{"compound": "BaHfAs2O8", "space_group": "C2/m, no. 12", "method": "mBEEF", "remark": "doubtful", "directionally averaged hole effective mass (harmonic mean) [m_e]": 3.970}
{"compound": "Hf2ZrTiO8", "space_group": "P-42m, no. 111", "system": "+1% (001) biaxial strain, out-of-plane dimension fixed", "method": "r2SCAN", "remark": "doubtful", "directionally averaged hole effective mass (harmonic mean) [m_e]": 2.702}